Simulation summary

Within HISS, cubic perovskite strontium ferrate(IV) [Pm$\bar{3}$m] (+3% uniaxial strain along [001]) is found to have a mean density of states in a window of roughly ±0.2 eV centred on E$_F$ of 0.076 states/eV per atom, a spin polarization near E$_F$ of 100 %, a max. atomic spin moment m$_s$ of 3.751 μB, a strain energy per atom of 6.762 meV atom⁻¹ and a uniaxial normal stress (compression negative) of 6.168 GPa. Experimentally, unstrained SrFeO3 (perovskite, Pm-3m) has an ordered moment of 2.7 μB (for Fe, 77 K, helical spin structure). monoclinic TiNiNaS$_4$ [Cm] (at 2.5 GPa) was studied in PBEsol, where its mean density of states in a window of roughly ±0.2 eV centred on E$_F$ equals 0.489 states/eV per atom. Within r²SCAN, rhombohedral Ga$_2$GeS [R$\bar{3}$m] (on the lattice of Sc2GeS) is found to have a mean density of states in a window of roughly ±0.2 eV centred on E$_F$ of 0.439 states/eV per atom and an average v$_F$ of 7.889 10⁵ m/s. rhombohedral ordered Ge$_{0.625}$Sn$_{0.375}$ [R3m] was studied in HSE06, where its mean density of states in a window of roughly ±0.2 eV centred on E$_F$ equals 0.034 states/eV per atom. Within PBEsol, ZrTaZn4 [F-43m] is found to have a mean density of states in a window of roughly ±0.2 eV centred on E$_F$ of 1.006 states/eV per atom. Within N12, rhombohedral Sn$_2$Mg [R32] (remark: doubtful) is found to have a mean density of states in a window of roughly ±0.2 eV centred on E$_F$ of 0.482 states/eV per atom. tetragonal Al$_3$W$_4$ [I4/mmm] was studied in PBEsol, where its mean density of states in a window of roughly ±0.2 eV centred on E$_F$ equals 0.497 states/eV per atom, its G$_{Hill}$ equals 111.0 GPa, its polycrystalline Young's modulus (Hill) equals 283.7 GPa, its second-order elastic constant C$_{11}$ equals 326.6 GPa, its second-order elastic constant C$_{12}$ equals 162.6 GPa and its second-order elastic constant C$_{13}$ equals 152.4 GPa. Within MS2, tetragonal W$_7$Nb [P4/mmm] (remark: doubtful) is found to have a mean density of states in a window of roughly ±0.2 eV centred on E$_F$ of 0.367 states/eV per atom. tetragonal In (indium) [I4/mmm] was studied in vdW-DF3-opt1, where its mean density of states in a window of roughly ±0.2 eV centred on E$_F$ equals 0.455 states/eV per atom and its average v$_F$ equals 14.60 10⁵ m/s. orthorhombic PdY [Cmcm] was studied in HSE06, where its mean density of states in a window of roughly ±0.2 eV centred on E$_F$ equals 0.546 states/eV per atom. cubic SnMgTe [F$\bar{4}$3m] (on the lattice of MgPtTe) was studied in v2-sregTM, where its mean density of states in a window of roughly ±0.2 eV centred on E$_F$ equals 0.461 states/eV per atom and its average v$_F$ equals 8.169 10⁵ m/s. YZrZn6 [P-6m2] was studied in AM05, where its mean density of states in a window of roughly ±0.2 eV centred on E$_F$ equals 0.436 states/eV per atom. Within HSE06, cubic InAgZnCa [F$\bar{4}$3m] is found to have a mean density of states in a window of roughly ±0.2 eV centred on E$_F$ of 0.252 states/eV per atom, an average v$_F$ of 10.75 10⁵ m/s, a G$_{Hill}$ of 22.33 GPa, a polycrystalline Young's modulus (Hill) of 58.59 GPa, a second-order elastic constant C$_{11}$ of 69.15 GPa and a second-order elastic constant C$_{12}$ of 43.31 GPa. tetragonal InV$_2$ [I4/mmm] (-2% biaxial strain in the (001) plane) was studied in HSE06, where its mean density of states in a window of roughly ±0.2 eV centred on E$_F$ equals 0.413 states/eV per atom, its average v$_F$ equals 5.712 10⁵ m/s, its strain energy per atom equals 12.67 meV atom⁻¹ and its ⟨σ$_∥$⟩ (tension positive) equals -6.623 GPa. Within r2SCAN+SOC, hexagonal Nb$_2$Si [P$\bar{6}$2m] is found to have a mean density of states in a window of roughly ±0.2 eV centred on E$_F$ of 0.883 states/eV per atom. Within r²SCAN, hexagonal Ni$_3$Ge [P6$_3$/mmc] is found to have a mean density of states in a window of roughly ±0.2 eV centred on E$_F$ of 0.648 states/eV per atom. rhombohedral AgInSe$_2$ (silver indium selenide) [R$\bar{3}$m] was studied in PBEsol+D3(BJ), where its mean density of states in a window of roughly ±0.2 eV centred on E$_F$ equals 0.355 states/eV per atom and its average v$_F$ equals 4.956 10⁵ m/s. Within r²SCAN, alpha-ThSi2-type lanthanum disilicide is found to have a mean density of states in a window of roughly ±0.2 eV centred on E$_F$ of 0.423 states/eV per atom. Within rSCAN, Mo2Sn3Ge [Fmm2] (on the lattice of Mo2Sn3Pb) is found to have a mean density of states in a window of roughly ±0.2 eV centred on E$_F$ of 0.414 states/eV per atom. Bi2Te3-type In2Te3 [R-3m] (+2.4% uniaxial strain along [0001], other dimensions held) was studied in LDA, where its mean density of states in a window of roughly ±0.2 eV centred on E$_F$ equals 0.399 states/eV per atom. Within BLYP, orthorhombic VBaN$_3$ [Cmcm] (at 4 GPa) is found to have a mean density of states in a window of roughly ±0.2 eV centred on E$_F$ of 0.167 states/eV per atom. tetragonal AuAg$_2$ [I4/mmm] (+2% biaxial strain in the (001) plane) was studied in HSE06, where its mean density of states in a window of roughly ±0.2 eV centred on E$_F$ equals 0.223 states/eV per atom, its average v$_F$ equals 13.04 10⁵ m/s, its strain energy per atom equals 4.875 meV atom⁻¹ and its ⟨σ$_∥$⟩ (tension positive) equals 2.082 GPa. Within r²SCAN, rhombohedral ZrCaSb$_2$ [R3m] is found to have a mean density of states in a window of roughly ±0.2 eV centred on E$_F$ of 0.261 states/eV per atom and an average v$_F$ of 5.299 10⁵ m/s. Within rev-vdW-DF2, monoclinic TaNb$_2$ [C2/m] (+1.5% uniaxial strain along [100]) is found to have a mean density of states in a window of roughly ±0.2 eV centred on E$_F$ of 1.450 states/eV per atom, an average v$_F$ of 4.600 10⁵ m/s, a strain energy per atom of 1.651 meV atom⁻¹ and a uniaxial normal stress (compression negative) of 1.707 GPa.